1. reaction MoCp(CO)2(NO)* → MoCp(CO)2* + NO* on Mo(321) precovered with 1.8 (Cp) per nm², 1.67 nm² cell: rev-vdW-DF2 (remark: the saddle has no imaginary mode on a rigid slab) length of the breaking Mo-N bond in the transition state 3.02 Å, q$_{ads}$(TS), net Bader charge -3.63 e, zero-point energy correction to the forward activation energy -0.01 eV